Simulation summary

When the band of the rock of CH3 bonded to In (the lower in wavenumber of 2 such; 2 modes per cell) at the reacting site after the step Hf-O-H* + InMe3 → Hf-O-InMe2* + CH4 (earlier: HfCl4 binds at O-H and loses Cl as HCl, then H2O replaces the grafted group's Cl with OH, releasing HCl (three times)) on α-cristobalite SiO2(101) with 4.9 single silanols per nm² (1.6 nm² cell) is calculated with GGA-PBEsol (remark: not checked against measurements; noisy force constants; the product may have lower forms; less sure, as it couples to atoms that were held; rough, from few k-points), the I_IR per cell (in-plane, x + y) is 120 km/mol.